Simulation summary

| Formula | Space group | Case | Functional | Enthalpy difference with respect to the P42/mnm structure [meV per atom] |
|---|---|---|---|---|
| carbon diselenide | Cmce | at 3 GPa | rVV10 | -45.78 |